Q: What does HSE give for an isolated sheet of InCl₃?
A: The mean in-plane stiffness (2D Young's modulus) is 19.41 N/m.